DFT results

At the transition-state theory on r2SCAN+rVV10 level, the reaction C5H7O2* + H* → Hacac at a full inhibitor layer of acetylacetone (enol) (bound by Hacac + OH* → C5H7O2* + H2O; 2.8 per nm²) on Cu2O(100) slab with 5.6 bridge-bonded OH per nm² (native Cu oxide model) (cell footprint 1.43 nm²) (remark: this method missed its lab check on layers' densities and losses) shows an E_a for desorption of the gaseous product (Arrhenius, 250 °C) of 1.19 eV, a log10 of the pre-exponential factor for product desorption in s⁻¹ at 250 °C of 18.5 and a log10 k_des (k_des in s⁻¹) for the gaseous product at 250 °C of 7.1. According to DD-r2SCAN, a vacancy of Ga in InGaZnO4 [P2/m] (with its cations ordered, net spin 1 μB at charge -2 and 0 μB at charge -3) (remark: one charge is never the lowest (negative U); the same atoms are lower as another defect; such values missed their lab check) has a vertical emission energy for recombination of a conduction band electron with the defect in charge state -2 of 0.38 eV, a Franck-Condon photoionization energy for electron release from charge -3 of 2.90 eV, a vertical emission energy for radiative capture of a hole by the defect in charge state -3 of 1.18 eV and an E_abs for hole photoemission to the valence band from q = -2 (vertical) of 3.70 eV. According to LDA on r2SCAN geometries, 1/2[1-10](111) slip in AlSb [F-43m] (glide set) (remark: not checked against measurements) has an unstable SFE with both in-plane and out-of-plane relaxation of 1127 mJ/m². At the PBEsol on r2SCAN geometries level, Li replacing Rh at the coherent twin interface with (111) twin plane in Rh [Fm-3m] (remark: not checked against measurements) shows a segregation energy at the site closest to the fault plane (negative = bound) of -0.135 eV. According to ωB97M-V/SMD//B3LYP-D4, the aqueous cleavage of the Si-C bond of SiF3-CH2SiH3 (a cluster model of SiC or SiCO) by F⁻ (3 further explicit waters, etchant at 1 mol/L, associative path) (remark: this method missed its lab check) has a gas-phase electronic energy term in the Gibbs free energy barrier ΔG‡ at 25 °C of 129.0 kJ/mol, a continuum solvation correction ΔΔG_solv to the free-energy barrier at 25 °C of -5.0 kJ/mol, a ΔZPE‡ at 25 °C of -7.7 kJ/mol, a thermal enthalpy component of the free energy barrier at 25 °C of -5.2 kJ/mol and a −TΔS‡ at 25 °C of 11.6 kJ/mol. According to DFT (PBEsol), In at the Σ5 (310)[001] symmetric tilt grain boundary in fcc Cu (one solute atom per 0.81 nm²) (remark: only its sign in r2SCAN was checked against measurements) has a ΔW_sep per solute atom (Rice-Wang), as-cleaved solute site, negative for embrittlement of -0.11 eV. According to r2SCAN ΔSCF on r2SCAN+rVV10 geometries, an O atom (in ClMoO2; bonded to Mo, and to Hf of the surface; one of 2 alike) of reacted MoO2Cl2 (split into ClMoO2 (on Hf and O) and Cl (on Hf)) on amorphous HfO2 with 6.7 F per nm² (coverage 0.84 per nm²) (remark: its lab check passed, but had no case like this; one small patch, and a learned potential made the glass; the surface is metastable, as it has a lower form; other products may be lower) has an O 1s binding energy (referenced to the vacuum level of the adsorbate-free surface, calibrated to one measured line) of 537.11 eV, a ΔE_B(O 1s) relative to the substrate line of 1.48 eV, an O 1s CLS in the initial-state approximation, relative to the substrate peak of 1.65 eV and an O 1s core-level shift from the substrate line (final-state part only) of -0.17 eV. At the PBEsol ΔSCF on HSE06 geometries level, an O atom (bonded to 2 Si at 1.59 to 1.62 Å with an angle of 133°; 4.9 Å from the defect's centre; 4.7 Å into the amorphous SiO2 from the interface) at an O vacancy (charge 0; 4.4 Å into the amorphous SiO2 from the interface) in a stack of model 2 of the amorphous SiO2/amorphous InGaZnO4 heterostructure (remark: atoms' shifts narrowly missed their lab check; one small model of the interface) shows an E_B(O 1s, with defect) − E_B(O 1s, same atom without defect) of 0.03 eV, an O 1s binding-energy shift excluding final-state screening, vs. the same atom with no defect of 0.03 eV and a ΔE_B^final(O 1s), screening term only, vs. the same atom without the defect of 0.00 eV. At the ωB97X-D3(BJ) level, gaseous AlH(NEt2)⁺ (singlet, cation of: (diethylamido)hydridoaluminium) shows a zero-point energy of 3.977 eV. At the TASK on r2SCAN geometries level, bulk SiGe (F-43m) in which 1.56% of the germanium sites are occupied by gallium (impurity density 3.7×10²⁰ cm⁻³) (neutral dopants arranged periodically in an ordered alloy, fixed undoped r2SCAN cell, without spin-orbit interaction) (remark: not checked against measurements) shows a Fermi energy measured down from the top of the valence band in the dopant-free host with as many holes and a uniform neutralizing background of 0.213 eV. At the DFT (r2SCAN) level, an In atom (bonded to 6 O; 2.75 Å from the defect) at an O vacancy holding one H (charge +1; as H on metal; the missing O was bonded to 3 In and 1 Ga; nearest metals Ga at 1.9 Å, In at 2.2 Å, In at 2.5 Å, In at 2.8 Å and In at 3.2 Å) in amorphous indium-gallium oxide (1:1 In:Ga) (remark: not checked against measurements; a learned potential made the glass; without the cell's charged background, about 0.2 eV higher per unit of positive charge; with the core hole its sign may differ) shows an initial-state indium 1s core-electron binding energy minus its mean value in the film without defects of -0.14 eV and an initial-state In 1s core-level binding energy shift relative to the same atom in the defect-free structure of 0.07 eV. According to DFT (r2SCAN), a Ga atom (neighbours O at 1.81, 1.82 and 1.84 Å; H at 1.56 Å; nearest metal Ga at 2.81 Å; 1.56 Å from the defect) at an O vacancy holding two H (charge +2; as one H on metal and a hydroxyl; the missing O was bonded to 3 Ga; nearest metals Ga at 1.8 Å, Ga at 1.9 Å, Ga at 2.2 Å, Ga at 3.4 Å and Ga at 3.7 Å) in amorphous gallium-zinc oxide (5:1 Ga:Zn) (remark: not checked against measurements; a learned potential made the glass; without the cell's charged background, about 0.2 eV higher per unit of positive charge; with the core hole its sign may differ) has an initial-state gallium 1s core-electron binding energy minus its mean value in the film without defects of 0.63 eV and an initial-state Ga 1s core-level binding energy shift relative to the same atom in the defect-free structure of 0.64 eV. According to HSE06 on r2SCAN geometries, InAs (F-43m) with Cd on 6.25% of the In sites (1.1×10²¹ cm⁻³) (periodic array of neutral dopants, at the undoped r2SCAN+rVV10 lattice, no spin-orbit coupling) (remark: not checked against measurements) has an energy of the VBM above the Fermi level for the undoped host at the same hole concentration, assuming rigid bands of 0.295 eV and a D(E_F) for rigid bands of the pure host at matched hole density of 6e+21 per eV per cm³. According to rev-vdW-DF2//r2SCAN+rVV10, the reaction Hf(NMe2)4 → Hf(NMe2)3* + NMe2* (Hf(NMe2)4 = tetrakis(dimethylamido)hafnium) at a full inhibitor layer of iodoethane (bound by EtI → C2H4* + I* + ½ H2; 2.7 per nm²) on clean W(110) surface (cell footprint 1.48 nm²) (remark: not checked against measurements; from a constrained structure, not a true saddle; the inhibitors move aside, over an unknown barrier; the top may be a constrained point on the way into the layer) has a transition-state level, with the zero of energy at the separated reactants of 0.27 eV, an activation barrier relative to the adsorbed state of 0.95 eV and a TS energy on the inhibited surface relative to that on the uninhibited surface, each at its best site of 3.28 eV. At the r2SCAN+rVV10 level, adsorbed AlCl3 on bare Al(111) (0.91 intact molecules per nm²) shows a d(Al_ads–Al_surf), shortest of 2.59 Å, a shortest Cl_ads–Al_surf bond distance of 2.53 Å and a maximum change in Al–Cl bond length upon adsorption of 0.172 Å. According to PBE0-D3(BJ), gaseous LaCp2Me has a shortest center-to-ligand La-C distance of 2.487 Å, a maximum centre–ligand La–C bond distance of 2.819 Å, an IAO net atomic charge on the central lanthanum atom of 1.15 e and a net atomic charge of the central lanthanum atom by Bader partitioning of 1.86 e.